Computed values

* Cu$_{2}$NiAsS$_{4}$ [I$\bar{4}$2m, no. 121]: r2SCAN volume 18.0 Å3/atom
* Li$_{2}$AcReN$_{4}$ [Pmn2$_{1}$, no. 31]: r2SCAN N 2p orbital occupancy per atom 4.1, N 2p-band center vs. VBM (occupied states) -2.19 eV
* Li$_{3}$LuS$_{3}$ [R$\bar{3}$, no. 148]: r2SCAN electron band mass 1.30 mₑ
* A15 V$_{3}$Au: r2SCAN L* value 83, CIELAB red-green coordinate a* -1, colour coordinate b* 2, CIELAB chroma C* 2
* Sn$_{3}$P$_{4}$ [C2/m, no. 12]: r2SCAN Drude plasma frequency 4.80 eV, Fermi velocity v$_{F}$ (rms) 8.82 ×10⁵ m/s, product of resistivity and mean free path 20.2 ×10⁻¹⁶ Ω m², smallest intraband plasma frequency 2.00 eV, largest principal plasma frequency 6.26 eV, ρλ product along the best axis 12.0 ×10⁻¹⁶ Ω m²
* La$_{6}$Ge$_{2}$BiSe$_{3}$ [C2/m, no. 12]: r²SCAN+rVV10 E$_{F}$-referenced center of mass of the occupied Se 4p partial DOS -3.92 eV
* BaIrPd2In4 [R-3m]: r2SCAN electronic DOS at the Fermi energy 0.42 per eV per atom
* FrCuPaS$_{3}$ [Cmcm, no. 63]: r²SCAN+rVV10 average partial charge on francium by Bader partitioning 0.83 e, average partial charge on copper by Bader partitioning 0.44 e, average partial charge on protactinium by Bader partitioning 2.19 e, average partial charge on sulfur by Bader partitioning -1.15 e